{"compound": "RuIrO4", "space_group": "P21/c, no. 14", "method": "PBEsol", "energy of formation [eV/atom]": -0.96}
{"compound": "Zn2HgCdSe4", "space_group": "Pm, no. 6", "system": "copper atom occupying a mercury lattice site, sublattice concentration 1/4", "method": "HSE06", "theoretical widest gap near the Fermi level [eV]": 0.569, "theoretical gap between filled and empty levels [eV]": 0.361, "net spin moment of the cell [μB]": 1, "largest spin moment on one atom [μB]": 0.396}
{"compound": "Ga7PAs6", "space_group": "R3m, no. 160", "system": "neutral phosphorus on the arsenic site (site 4 of 6), 42-atom supercell", "method": "HSE06", "theoretical widest gap near the Fermi level [eV]": 1.547, "theoretical gap between filled and empty levels [eV]": 1.547}
{"compound": "MgSr3O", "space_group": "Pm-3m, no. 221", "system": "neutral oxygen vacancy defect, 40-atom supercell", "method": "r2SCAN", "mean outward shift of the defect site's first shell of neighbours [Å]": 0.175, "largest shift of a host atom [Å]": 0.175}
{"compound": "CuAuY2Si2", "space_group": "P-6m2, no. 187", "method": "HSE06", "density of states within about 0.4 eV of the Fermi level [states/eV per atom]": 0.309}
{"compound": "InTiHf2N", "space_group": "P4/mmm, no. 123", "system": "neutral interstitial oxygen, 30-atom supercell", "method": "HSE06", "theoretical gap between filled and empty levels [eV]": 0.000}
{"compound": "NiCu2Al", "space_group": "I-4m2", "system": "(100) surface, 9.1 Å film", "method": "LDA", "work function [eV]": 4.59}
{"compound": "potassium chromium disulfide (KCrS2)", "space_group": "P-3m1, no. 164", "system": "(10-10) facet, 9.3 Å thin film", "method": "HSE06", "net moment [μB/atom]": 0.75}
{"compound": "CrMg3N4", "space_group": "Pmn21, no. 31", "method": "PBEsol", "theoretical widest gap near the Fermi level [eV]": 1.751, "theoretical gap between filled and empty levels [eV]": 1.751}
{"compound": "Ag4CdGe2S7", "space_group": "Cc", "system": "As substituting for S (site 2 of 7), 1 in 14", "method": "HSE06", "theoretical widest gap near the Fermi level [eV]": 0.806, "theoretical gap between filled and empty levels [eV]": 0.806, "net spin moment of the cell [μB]": 1, "largest spin moment on one atom [μB]": 0.312}
{"compound": "BaCu2In", "space_group": "P63/mmc", "system": "(10-10) surface, 3.9 Å film", "method": "r2SCAN", "surface energy [J/m2]": 0.94}
{"compound": "Ga8P5As3", "space_group": "P3m1", "method": "LDA", "theoretical widest gap near the Fermi level [eV]": 0.772, "theoretical gap between filled and empty levels [eV]": 0.772}
{"compound": "NiSe5SF2", "space_group": "P1, no. 1", "method": "HSE06", "remark": "doubtful: it includes the strain energy of another functional's geometry", "energy of mixing from NiS6F2 and NiSe6F2 in the P-1 structure [meV/atom]": 13.88}
{"compound": "Ir3Se2Te4(110) slab", "space_group": "C2/m, no. 12", "system": "11.6 Å thin film", "method": "PBEsol", "work function [eV]": 4.99}
{"compound": "TaCa3N3(001) slab", "space_group": "Cmcm, no. 63", "system": "7.6 Å thin film", "method": "HISS", "theoretical smallest direct gap [eV]": 0.524}
{"compound": "CuAg4", "space_group": "P4/mmm, no. 123", "method": "SOGGA", "density of states within about 0.2 eV of the Fermi level [states/eV per atom]": 0.286}